{"formula": "the aqueous cleavage of the Si-O bond of Si(CH3)(OH)2-OSiH3 (a cluster model of a low-k organosilicate) by water (helped by H2PO4⁻)", "case": "3 further explicit waters, etchant at 1 mol/L, associative path", "xc": "LC-ωPBE-D3(BJ)/SMD//B3LYP-D4", "remark": "this method missed its lab check", "largest free energy barrier at 25 °C measured from the reactants or any preceding minimum [kJ mol⁻¹]": 78.5, "log10 of the pseudo-first-order Eyring rate constant per bond in s⁻¹ at 25 °C and 1 mol/L etchant": -1.0}
{"formula": "aqueous-phase scission of the gallium–oxygen bond in GaF₂(H₂O)-OGa(OH)₂(H₂O) (a molecular model for Ga₂O₃) by H₂O₂ (whose oxygen–oxygen bond stays intact)", "case": "pathway other than the lowest located, new ligand first coordinates at the metal center, 3 additional waters treated explicitly, 1 molar etchant", "xc": "PBE0-D3(BJ)/SMD//B3LYP-D4", "remark": "this method missed its lab check; the metal has fewer neighbors than in many solids, so may react far more easily than its film; the metal may hold too few waters; ωB97M-V's barriers on metals are below measured ones; forms with a further bridge, which can be much lower, were left out", "largest free energy barrier at 25 °C measured from the reactants or any preceding minimum [kJ mol⁻¹]": 40.8}
{"formula": "aqueous cleavage of the Si-N bond of Si(NH2)-NH at a corner of the cage Si4(NH)6, whose other corners bear H (a cluster model of silicon nitride) by acid hydrolysis with H3O⁺", "case": "extra explicit waters: 3, etchant: 1 M, mechanism: associative", "xc": "ωB97M-V/C-PCM//B3LYP-D4", "remark": "this method missed its lab check; ωB97M-V's Si-N barriers are far below those from measured etch rates", "largest free energy barrier at 25 °C measured from the reactants or any preceding minimum [kJ mol⁻¹]": 12.6, "log10 of the pseudo-first-order Eyring rate constant per bond in s⁻¹ at 25 °C and 1 mol/L etchant": 10.6}
{"formula": "Si-C bond breaking by acid hydrolysis (H₃O⁺, aqueous) in the Si(OSiH₃)₂(OH)-CH₃ cluster model of a low-dielectric-constant organosilicate", "case": "microsolvated by 3 additional H2O, c(etchant) = 1 mol/L, dissociative path", "xc": "PBE0-D3(BJ)/SMD//B3LYP-D4", "remark": "this method missed its lab check; probably too high, as the hydronium must stay beside the bond", "largest free energy barrier at 25 °C measured from the reactants or any preceding minimum [kJ mol⁻¹]": 185.7, "log10 of the pseudo-first-order Eyring rate constant per bond in s⁻¹ at 25 °C and 1 mol/L etchant": -19.7}
{"formula": "the aqueous cleavage of the Si-N bond of Si(NHSiH3)2F-NHSiH3 (a cluster model of silicon nitride) by H2SO4", "case": "3 further explicit waters, etchant at 1 mol/L, its parts already together, associative path", "xc": "ωB97M-V/SMD//B3LYP-D4", "remark": "this method missed its lab check; another path, with a much lower barrier, may be taken instead; ωB97M-V's Si-N barriers are far below those from measured etch rates", "largest free energy barrier at 25 °C measured from the reactants or any preceding minimum [kJ mol⁻¹]": 21.3, "log10 k (Eyring, per bond, k in s⁻¹, 25 °C, 1 M preassociated etchant)": 9.1}
{"formula": "aqueous oxidation of the Si-Si bond of Si(SiH3)(CH3)(OH)-SiH3 (a cluster model of silicon with carbon) by HO2⁻", "case": "reactants plus 3 explicit H2O, etchant conc. 1 M, multistep oxidative route", "xc": "ωB97M-V/SMD//B3LYP-D4", "remark": "this method missed its lab check", "largest free energy barrier at 25 °C measured from the reactants or any preceding minimum [kJ mol⁻¹]": 35.6, "log10 of the pseudo-first-order Eyring rate constant per bond in s⁻¹ at 25 °C and 1 mol/L etchant": 6.6, "base-10 logarithm of the second-order rate constant per bond in L/(mol·s) from the Eyring equation at 25 °C and infinite dilution": 8.1}
{"formula": "aqueous Hf(OH)₃-OHf(OH)₃ + Cl⁻ reaction (Hf–O cleavage, HfO₂ cluster model)", "case": "pathway with the entering group first bound to the metal, at 1 M etchant with 3 more explicit waters", "xc": "LC-ωPBE-D3(BJ)/SMD//B3LYP-D4", "remark": "this method missed its lab check; the metal has fewer neighbors than in many solids, so may react far more easily than its film; the metal may hold too few waters; ωB97M-V's barriers on metals are below measured ones; forms with a further bridge, which can be much lower, were left out", "largest free energy barrier at 25 °C measured from the reactants or any preceding minimum [kJ mol⁻¹]": 64.7, "log10 of the pseudo-first-order Eyring rate constant per bond in s⁻¹ at 25 °C and 1 mol/L etchant": 1.5}
{"formula": "Ge(SiH₃)(OH)₂–SiH₃ + H2O (aqueous Ge–Si cleavage, SiGe cluster model)", "case": "direct reaction in pure water with no adduct, 3 more waters included explicitly, alternative to the lowest route found", "xc": "r²SCAN-D4/SMD//B3LYP-D4", "remark": "this method missed its lab check; ωB97M-V's barriers for Ge and SiGe are far above those from measured etch rates", "largest free energy barrier at 25 °C measured from the reactants or any preceding minimum [kJ mol⁻¹]": 152.4}
{"formula": "aqueous oxidation of the Si-Si bond of SiH(GeH3)(SiH3)-SiH3 (a cluster model of SiGe) by HO2⁻", "case": "3 additional explicit water molecules, 1 M etchant, stepwise oxidation, alternative to the lowest pathway found", "xc": "r²SCAN-D4/SMD//B3LYP-D4", "remark": "this method missed its lab check", "largest free energy barrier at 25 °C measured from the reactants or any preceding minimum [kJ mol⁻¹]": 34.8}
{"formula": "the aqueous cleavage of the Si-O bond of Si(OH)3-OH by H3PO4", "case": "3 further explicit waters, etchant at 1 mol/L, associative path", "xc": "PBE0-D3(BJ)/SMD//B3LYP-D4", "remark": "this method missed its lab check", "largest free energy barrier at 25 °C measured from the reactants or any preceding minimum [kJ mol⁻¹]": 56.8, "log10 of the pseudo-first-order Eyring rate constant per bond in s⁻¹ at 25 °C and 1 mol/L etchant": 2.8}
{"formula": "the aqueous cleavage of the Si-N bond of Si(NH2)3-NHSi(OH)3 (a cluster model of silicon nitride) by H3PO4", "case": "3 further explicit waters, etchant at 1 mol/L, an alternative to the lowest path found, associative path", "xc": "ωB97M-V/C-PCM//B3LYP-D4", "remark": "this method missed its lab check; ωB97M-V's Si-N barriers are far below those from measured etch rates", "largest free energy barrier at 25 °C measured from the reactants or any preceding minimum [kJ mol⁻¹]": 63.6}
{"formula": "the aqueous oxidation of the Si-H bond of Si(SiH3)(OH)2-H (a cluster model of silicon) by H2O2", "case": "3 further explicit waters, etchant at 1 mol/L, multistep oxidation", "xc": "ωB97M-V/C-PCM//B3LYP-D4", "remark": "this method missed its lab check", "largest free energy barrier at 25 °C measured from the reactants or any preceding minimum [kJ mol⁻¹]": 124.3, "log10 of the pseudo-first-order Eyring rate constant per bond in s⁻¹ at 25 °C and 1 mol/L etchant": -9.0}
{"formula": "aqueous reaction Si(NH₂)₂(OH)-N(SiH₃)₂ + OH⁻ (Si–N scission, SiN_x cluster model)", "case": "extra explicit waters: 3, etchant: 1 M, mechanism: associative", "xc": "LC-ωPBE-D3(BJ)/SMD//B3LYP-D4", "remark": "this method missed its lab check; ωB97M-V's Si-N barriers are far below those from measured etch rates", "largest free energy barrier at 25 °C measured from the reactants or any preceding minimum [kJ mol⁻¹]": 62.5, "log10 of the pseudo-first-order Eyring rate constant per bond in s⁻¹ at 25 °C and 1 mol/L etchant": 1.8}
{"formula": "the aqueous cleavage of the Si-F bond of Si(OH)3-F by water (helped by F⁻)", "case": "3 further explicit waters, etchant at 1 mol/L, associative path", "xc": "r²SCAN-D4/SMD//B3LYP-D4", "remark": "this method missed its lab check", "largest free energy barrier at 25 °C measured from the reactants or any preceding minimum [kJ mol⁻¹]": 53.6, "log10 of the pseudo-first-order Eyring rate constant per bond in s⁻¹ at 25 °C and 1 mol/L etchant": 3.4}
{"formula": "aqueous cleavage of the Si-O bond of Si(OH)3-OAs(OH)2 (a cluster model of arsenic-doped oxide) by acid hydrolysis with H3O⁺", "case": "extra explicit waters: 3, etchant: 1 M, mechanism: associative", "xc": "ωB97M-V/C-PCM//B3LYP-D4", "remark": "this method missed its lab check; probably too high, as the hydronium must stay beside the bond", "largest free energy barrier at 25 °C measured from the reactants or any preceding minimum [kJ mol⁻¹]": 76.5, "log10 of the pseudo-first-order Eyring rate constant per bond in s⁻¹ at 25 °C and 1 mol/L etchant": -0.6}
{"formula": "Ge-H oxidation of Ge(OH)₃-H by H₂O₂(aq)", "case": "reactants plus 3 explicit H2O, etchant conc. 1 M, multistep oxidative route", "xc": "ωB97M-V/C-PCM//B3LYP-D4", "remark": "this method missed its lab check; probably too high, as this functional overestimates saddles with a long O-O bond; ωB97M-V's barriers for Ge and SiGe are far above those from measured etch rates", "largest free energy barrier at 25 °C measured from the reactants or any preceding minimum [kJ mol⁻¹]": 134.7, "log10 of the pseudo-first-order Eyring rate constant per bond in s⁻¹ at 25 °C and 1 mol/L etchant": -10.8}